DFT results

The reaction Si-O + HF → Si-F + H-O of one molecule with one Si-O bond in amorphous silicon oxycarbide with 9% C and no H (modelled as Si42C10O64) (at one 1.68 Å bond picked for a low product, with the attacked Si bonded to 3 O and 1 C, and the leaving O to 2 Si at an angle of 125° to the bond) was studied in r2SCAN on r2SCAN+rVV10 geometries (remark: barely checked against measurements; the glass is a bond-switching model; probably about 0.2 eV too low, to judge by coupled cluster on molecules), where its energy of the transition state with respect to the separated reactants (free molecule and glass) equals 0.15 eV and its energy barrier relative to the most stable pre-reaction complex at the bond equals 0.46 eV.
the gas-phase dissociative electron attachment e⁻ + SeMe(iPr) → SeMe + iPr⁻ was studied in PBE0-D3(BJ)//ωB97X-D3(BJ) (remark: not checked against measurements), where its thermochemical threshold at 0 K equals 2.83 eV.
perovskite-phase SrSnO3 (pseudomorphic (111) layer, equibiaxial strain +2%, crystal symmetry P21/c) was studied in LDA (remark: not checked against measurements), where its E(strained) − E(stress-free) equals 41.4 meV per formula unit and its mean in-plane stress (positive for tension) equals 5.3 GPa.
The reaction [C2H3O2]* + MoO2Cl2 → Cl* + [C2H3O2]MoO2Cl* at a full inhibitor layer of acetic acid (bound by AcOH + OH* → C2H3O2* + H2O; 3.9 per nm²) on amorphous Ta2O5 with 4.7 OH per nm² (1.27 nm² cell, gas at 10 Pa) was studied in transition-state theory on ωB97M-V//r2SCAN+rVV10 (remark: not checked against measurements; a lower path may exist; from a constrained structure, not a true saddle; in the adsorbed product the ligand only bridges to the surface; one patch of a glass that a learned potential made; the product can fall back, so it assumes a further step that takes 1 s; the reference layer relaxed to a lower form; the slab has a lower form; the top may be a constrained point on the way into the layer; with estimated vibrations), where its log₁₀ of the net reaction rate per surface site (s⁻¹) at 250 °C, side reactions ignored equals -5.0, its log₁₀ of the net reaction rate per surface site (s⁻¹) at 400 °C, side reactions ignored equals -7.2 and its log₁₀ of the net reaction rate per surface site (s⁻¹) at 550 °C, side reactions ignored equals -8.6.
the reaction Mo((CH3)3CN)2(N(CH3)2)2* → Mo((CH3)3CN)(N(CH3)2)2* + (CH3)3CN* on Mo(110) precovered with 9.1 O per nm² (1.75 nm² cell) was studied in rev-vdW-DF2 (remark: this method missed its lab check on clean surfaces' barriers), where its reverse reaction barrier with respect to separately adsorbed products equals 2.72 eV and its Ea,app (from the gas-phase reactant) equals -2.57 eV.
Within HSE06 on r2SCAN geometries, an O atom (bonded to 1 In, 1 Ga and 2 Zn; 3.19 Å from the defect) at an O vacancy (charge 0; the missing O was bonded to 2 In and 1 Ga; nearest metals Ga at 1.8 Å, In at 1.8 Å, In at 2.7 Å, Ga at 2.9 Å and Zn at 3.3 Å) in a-InGaZnO4 (low density, 5.53 g/cc) (remark: such values missed their lab check; a learned potential made the glass) is found to have a nuclear quadrupole coupling constant C_Q of ¹⁷O of -4.31 MHz.
gaseous Mo(C4H6)(CO)3 (name: (butadiene)tricarbonylmolybdenum) was studied in ωB97X-D3(BJ), where its shortest Mo–C bond length (central atom to ligand) equals 1.924 Å, its largest Mo–C separation between centre and ligand equals 2.275 Å, its smallest ∠(C–Mo–C) equals 87 °, its maximum C–Mo–C valence angle equals 91 °, its smallest C-Mo-C4H6 angle equals 104 degrees and its largest C-Mo-C4H6 angle equals 134 degrees.
Within r2SCAN + T-matrix and Boltzmann transport, interstitial H in cubic BAs (F-43m) (charge -1, no free-carrier scattering, 1e20 defects/cm³) (remark: this method missed its lab check on dopants that give free carriers) is found to have a κph at T = 200 K of 264 W m-1 K-1, a κph at T = 400 K of 165 W m-1 K-1 and a κph at T = 600 K of 129 W m-1 K-1.
Within ωB97X-D3(BJ), gaseous [AlF3]2 (name: aluminium trifluoride dimer) is found to have a zero-point vibrational energy of 0.485 eV, a lowest harmonic vibrational frequency of 30 cm⁻¹ and a max. harmonic vib. freq. of 976 cm⁻¹.
the gas-phase dissociation BMe3(NH3) → BMe3 + NH3 was studied in CCSD(T)//ωB97X-D3(BJ) (remark: not checked against measurements), where its dissociation energy at 0 K equals 0.57 eV.
wurtzite AlN with 25% Mg and 25% Hf on the cation sublattice (fully relaxed, single Al24Mg12Hf12N48 SQS) was studied in r2SCAN+rVV10, where its ε11^S (static, ⊥ c) equals 9.33 and its static dielectric tensor component ε33 at fixed strain equals 14.56.
Within HSE06 on r2SCAN geometries, an O atom (bonded to 4 In; 3.43 Å from the defect) at an O vacancy holding one H (charge +1; as H on metal; the missing O was bonded to 3 In and 1 Ga; nearest metals In at 2.0 Å, Ga at 2.0 Å, In at 2.7 Å, In at 3.3 Å and Ga at 3.6 Å) in amorphous In-Ga-Zn oxide (In:Ga:Zn = 2:1:1) (remark: such values missed their lab check; a learned potential made the glass) is found to have a nuclear quadrupole coupling constant C_Q of ¹⁷O of 3.96 MHz.